gas-phase DEA reaction NiHF + e⁻ → NiF⁻ + H / r²SCAN-D4//ωB97X-D3(BJ) (remark: not checked against measurements; a ground state's spin is unsure) / E_th (thermochemical, 0 K): 1.33 eV
gas-phase dissociative ionization e⁻ + SiMe3(acac) → SiMe3 + acac⁺ (rearranged) + 2 e⁻, acac: acetylacetonato / ωB97M-V//ωB97X-D3(BJ) (remark: not checked against measurements) / E_th (thermochemical, 0 K): 12.57 eV
dissociative ionization of gaseous Si(CF3)F2 to SiF2⁺ + CF3 + 2e⁻ by electron impact / ωB97M-V//ωB97X-D3(BJ) (remark: not checked against measurements) / E_th (thermochemical, 0 K): 12.09 eV
gas-phase dissociative electron attachment e⁻ + BH(NEtMe) → BH + NEtMe⁻ / B2GP-PLYP-D3(BJ)//ωB97X-D3(BJ) (remark: not checked against measurements) / E_th (thermochemical, 0 K): 4.14 eV